When MgZrRhZn (space group F-43m, no. 216) is calculated with DFT-HSE06 (remark: doubtful: it includes the strain energy of another functional's geometry), the ΔE_f is -0.55 eV atom⁻¹.

When HfAuIn (space group I4/mmm, no. 139) is calculated with DFT-HSE06 (remark: doubtful: it includes the strain energy of another functional's geometry), the ΔE_f is -0.40 eV atom⁻¹.

We ran MACE-MPA-0 (machine-learned potential) on Sc3Bi2Te (space group C2/c, no. 15) and found that its ΔE_f is -0.85 eV atom⁻¹.

When La2Y2Hf3 (space group Amm2, no. 38) is calculated with MS0, the ΔE_f is 0.17 eV atom⁻¹.

When ZnCdHg6Te8 (space group Pm, no. 6) is calculated with DFT-r2SCAN, the ΔE_f is -0.27 eV atom⁻¹.

When CuAg3Zn2Si2S8 (space group P1, no. 1) is calculated with PET-OMat-S+D3(BJ) (machine-learned potential), the ΔE_f is -0.56 eV atom⁻¹.

We ran DFT-PBEsol on Sr4Ta3NbO14 (space group Amm2, no. 38) and found that its ΔE_f is -3.13 eV atom⁻¹.

We ran DFT-PBEsol on RuNi2Cu2 (space group R-3m, no. 166) and found that its ΔE_f is 0.08 eV atom⁻¹.